First-principles data

Au3Pt (space group #123), spin-orbit: if heavy; Eliashberg theory (on r2SCAN's linear response, with PBEsol's spin-orbit correction); r2SCAN-based isotropic Migdal–Eliashberg critical temperature corrected for spin-orbit interaction where applicable 0.0 K; superconducting transition temperature from anisotropic Eliashberg theory in r2SCAN, including any correction for spin-orbit coupling 0.0 K; electron-phonon coupling constant λ 0.25; ω_ln 8.0 meV; γ (r2SCAN, with SOC correction if any) 5.21 mJ/(mol K²); product λ⟨ω²⟩ of EPC constant and mean square phonon frequency in r2SCAN, with any SOC correction 26 meV²